First-principles data

Crystal  System  Theory  Remark  Result
clean NiAl(110) slab  N atom (bonded to H, and to 2 Al and Ni of the surface) of intact adsorbed NH, θ = 1.08 nm⁻²  r²SCAN ΔSCF on r²SCAN+rVV10 geometries  not checked against measurements  ΔEB(N 1s) relative to N bound to 3 H in NH3(g), with the adsorbate-free work function φ added to the Fermi-referenced EB -3.92 eV; initial-state N 1s binding energy shift (vs. N bound to 3 H in gaseous NH3, work function of the adsorbate-free surface added) 1.03 eV; screening contribution ΔE_scr to the N 1s XPS shift from N with 3 H nearest neighbours in NH3 vapour, after adding the surface's pre-adsorption work function -4.95 eV
β-Si3N4(0001) with 6.0 NH2 and 6.0 NH per nm²  N atom (in Cl4H5HfN3Ta; bonded to H, Ta and Hf) of the adsorbed product of the step Hf-N-H* + TaCl5 → Hf-N-TaCl4* + HCl (earlier: HfCl4 binds at N-H and loses Cl as HCl, then NH3 replaces the grafted group's Cl with NH2, releasing HCl (three times)), coverage 0.67 per nm²  HSE06 ΔSCF on r²SCAN+rVV10 geometries  not checked against measurements; the product may have lower forms  N 1s XPS peak shift in binding energy, referenced to N with 3 bonded H neighbours in NH3 vapour -5.50 eV
clean Mo(110) surface  N atom (in C2H6N; bonded to 2 C, and to 2 Mo of the surface; one of 2 alike) of reacted Sn(NMe2)4 (split into C4H12N2Sn (on Mo) and 2 × C2H6N (on Mo)), θ = 0.89 nm⁻²  RPBE ΔSCF on r²SCAN+rVV10 geometries  not checked against measurements; other products may be lower  N 1s binding energy shift with respect to N bound to 2 C and one Sn in gas-phase TDMASn after adding the work function of the adsorbate-free surface -0.42 eV
clean Ru(0001) surface  N atom (bonded to 3 F, and to Ru of the surface) of intact adsorbed NF3, θ = 0.99 nm⁻²  r²SCAN ΔSCF on r²SCAN+rVV10 geometries  not checked against measurements; at best metastable, as a reacted form is lower  ΔEB(N 1s) relative to N bound to 3 F in NF3(g), with the adsorbate-free work function φ added to the Fermi-referenced EB -4.65 eV; initial-state N 1s binding energy shift (vs. N bound to 3 F in gaseous NF3, work function of the adsorbate-free surface added) 1.10 eV; screening contribution ΔE_scr to the N 1s XPS shift from N with 3 F nearest neighbours in NF3 vapour, after adding the surface's pre-adsorption work function -5.75 eV
am-SiO2 with a surface concentration of 4.1 Si-CH3 moieties per nm²  N atom (bonded to 3 C; one of 2 alike) of intact adsorbed 1,3-dimethylimidazol-2-ylidene, θ = 0.69 nm⁻²  HSE06 ΔSCF on r²SCAN+rVV10 geometries  not checked against measurements; one small patch, and a learned potential made the glass  core-level N 1s binding-energy shift (relative to N bonded to 3 C in gaseous IMe) 0.75 eV
β-gallium oxide  N–Ga complex (N_O–Ga_i), charge 0, on the O site with 3 Ga at 1.84 to 1.94 Å, atom: N with 4 Ga at 1.88 to 1.98 Å, part of the defect  PBEsol ΔSCF on r²SCAN geometries  such values missed their lab check  N 1s core-level binding energy shift relative to substitutional N on the O site in charge state -1 1.10 eV
wurtzite gallium nitride  Ir interstitial, charge +1, atom: N with 1 Ir at 1.81 Å and 2 Ga at 1.87 to 1.94 Å, 1.8 Å from the defect  PBEsol ΔSCF on r²SCAN geometries  such values missed their lab check; less sure, as charge may have moved towards the hole  N 1s core-level binding energy shift from the defect-free crystal 0.44 eV
diamond-cubic germanium  N–S complex (N_Ge–S_Ge), at the measured lattice, charge +1, atom: N with 3 Ge at 1.94 to 1.95 Å, part of the defect  PBEsol ΔSCF on r²SCAN geometries  such values missed their lab check; one k-point can split like atoms by about 0.3 eV; less sure, as charge may have moved towards the hole  N 1s core-level binding energy shift relative to substitutional N on the Ge site in charge state -1 0.51 eV
Si(100)-(2×1):H with H–Si–Si–H dimers  N atom (in C2H6N; bonded to 2 C, and to Si of the surface) of the adsorbed product of the step Si-H* + HfCp(NMe2)3 → Si-NMe2* + HfH(C5H5)(NMe2)2, θ = 0.85 nm⁻²  PBEsol ΔSCF on r²SCAN+rVV10 geometries  not checked against measurements; the product may have lower forms  ΔEB(N 1s) relative to N bound to one Hf and 2 C in gaseous (C5H5)Hf[N(CH3)2]3 -0.21 eV
clean TiN(100) slab  N atom (bonded to N and 5 Ti of the surface) of adsorbed atomic N, θ = 0.86 nm⁻²  PBEsol ΔSCF on r²SCAN+rVV10 geometries  not checked against measurements; a bond of the surface opens  ΔEB(N 1s) relative to N bound to 3 H in NH3(g), with the adsorbate-free work function φ added to the Fermi-referenced EB -4.06 eV
clean amorphous InGaZnO4 surface  N atom (bonded to N, and to Zn of the surface) of intact adsorbed N2O, θ = 0.86 nm⁻²  PBEsol ΔSCF on r²SCAN+rVV10 geometries  not checked against measurements; one small patch, and a learned potential made the glass; less sure, as electrons probably drifted into a level that the hole pulls down  N 1s XPS chemical shift referenced to the N-bonded N atom of gas-phase N2O -0.50 eV
wurtzite aluminum nitride  aluminum–nitrogen divacancy (V_Al–V_N), charge -2, atom: N with 3 Al at 1.78 to 1.80 Å, 2.1 Å from the defect  r²SCAN ΔSCF  such values missed their lab check  N 1s core-level binding energy shift from the defect-free crystal -2.62 eV; N 1s BE shift due to initial-state effects, relative to the perfect lattice -2.49 eV; ΔEB(N 1s) due to final-state effects (vs. the pristine host) -0.13 eV
OH-terminated amorphous HfO2 (6.7 OH nm⁻²)  N atom (bonded to H, C and N) of intact adsorbed 1,2,4-triazole, θ = 0.84 nm⁻²  r²SCAN ΔSCF on r²SCAN+rVV10 geometries  not checked against measurements; one small patch, and a learned potential made the glass  core-level N 1s binding-energy shift (relative to N bonded to H, C and N in gaseous triazole) -1.22 eV; initial-state part of the N 1s shift (relative to N bonded to H, C and N in gaseous triazole) 0.28 eV; final-state (screening) part of the N 1s shift (relative to N bonded to H, C and N in gaseous triazole) -1.50 eV
bare Ir(111)  N atom (in C4H10NSi; bonded to 2 C and Si) of reacted SiH3(NEt2) (split into C4H10NSi (on Ir) and 3 × H (on Ir)), coverage 0.98 per nm²  RPBE ΔSCF on r²SCAN+rVV10 geometries  not checked against measurements; other products may be lower  core-level N 1s binding-energy shift (relative to N bonded to 2 C and Si in gaseous SiH3(NEt2), after adding the adsorbate-free surface's work function) -0.35 eV
hydroxylated α-Al2O3(0001), with 15.3 bridging OH per nm²  N atom (in C4H12N2Zr; bonded to 2 C and Zr; accepting an H bond from O; one of 2 alike) of the adsorbed product of the step O-H* + O-Zr(NMe2)3* → (O)2Zr(NMe2)2* + HNMe2 (earlier: Zr(NMe2)4 binds at O-H and loses NMe2 as HNMe2), coverage 0.73 per nm²  r²SCAN ΔSCF on r²SCAN+rVV10 geometries  not checked against measurements; the product may have lower forms  N 1s CLS (reference: N coordinated to 2 C and 1 Zr in a free Zr(NMe2)4 molecule) -1.26 eV; initial-state effect on the N 1s XPS shift from N bound to 2 C and Zr in the free Zr(NMe2)4 molecule -0.67 eV; final-state (screening) part of the N 1s shift (relative to N bonded to 2 C and Zr in gaseous Zr(NMe2)4) -0.59 eV
TaN(100) (cubic, clean, distorted)  N atom (bonded to 2 C, and to Ta of the surface) of intact adsorbed pyridine, θ = 0.65 nm⁻²  RPBE ΔSCF on r²SCAN+rVV10 geometries  not checked against measurements; the thin slab distorts; the surface is metastable, as it has a lower form; the slab is probably too thin, so it may be 0.4 eV off  core-level N 1s binding-energy shift (relative to N bonded to 2 C in gaseous pyridine, after adding the adsorbate-free surface's work function) -3.00 eV
c-boron nitride  vacancy–H complex (V_N–H_i), charge 0, atom: N with 4 B at 1.55 to 1.59 Å, 2.5 Å from the defect  PBEsol ΔSCF on r²SCAN geometries  such values missed their lab check  N 1s core-level binding energy shift from the defect-free crystal 0.07 eV
clean Rh(111) surface  N atom (bonded to 3 C, and to Rh of the surface) of intact adsorbed NMe3, θ = 1.01 nm⁻²  RPBE ΔSCF on r²SCAN+rVV10 geometries  not checked against measurements  core-level N 1s binding-energy shift (relative to N bonded to 3 C in gaseous NMe3, after adding the adsorbate-free surface's work function) 0.35 eV